DFT results

| Compound | Symmetry | System | Theory | Remark | Result |
|---|---|---|---|---|---|
| LaBi3 | Pm-3m | - | GGA-PBE | doubtful | avg. Fermi velocity v$_F$ 8.117 10⁵ m/s |
| Pt$_3$Au | Pm-3m, cubic | at the lattice parameters of Fe$_3$Au | GGA-PBEsol | - | avg. Fermi velocity v$_F$ 4.805 10⁵ m/s; modulus of rigidity (Hill average) 149.0 GPa; Young's modulus (Voigt–Reuss–Hill average) 415.8 GPa; elastic tensor component C$_{11}$ 771.1 GPa; elastic tensor component C$_{12}$ 609.3 GPa; elastic tensor component C$_{44}$ 224.0 GPa |
| L12 scandium trialuminide | - | at the lattice parameters of ScGa$_3$ | GGA-PBE | doubtful | avg. Fermi velocity v$_F$ 7.063 10⁵ m/s |
| Ag$_2$CuSn | P3m1, trigonal | under 2.5 GPa pressure | r2SCAN+rVV10 | doubtful | avg. Fermi velocity v$_F$ 9.575 10⁵ m/s |
| LaTl$_3$ | Pm-3m, cubic | at the lattice parameters of LaIn$_3$ | DFT-LDA | doubtful | avg. Fermi velocity v$_F$ 6.640 10⁵ m/s |
| elemental bismuth (Bi) | Pmma, orthorhombic | relaxed from Pmma | r2SCAN+D3(BJ) | - | avg. Fermi velocity v$_F$ 16.01 10⁵ m/s |
| IrPt2 | Immm | +2% biaxial strain in the (001) plane | revTPSS | - | avg. Fermi velocity v$_F$ 3.474 10⁵ m/s |
| VN | P-6m2 | on the lattice of TaN | GGA-PBEsol | - | avg. Fermi velocity v$_F$ 2.161 10⁵ m/s |
| Mn$_2$OTe | P-6m2, hexagonal | - | GGA-PBEsol | - | avg. Fermi velocity v$_F$ 2.511 10⁵ m/s; largest atomic spin magnetic moment 3.796 μ_B |
| L12 PdCu$_3$ | - | -1% equibiaxial strain in (001) | DFT-LDA | doubtful | avg. Fermi velocity v$_F$ 7.077 10⁵ m/s |
| HfTiSi2 | Cmmm | - | GGA-PBE | doubtful | avg. Fermi velocity v$_F$ 3.786 10⁵ m/s |
| CuAu-type LiBi | - | under 1 GPa pressure | GGA-PBEsol | - | avg. Fermi velocity v$_F$ 14.09 10⁵ m/s |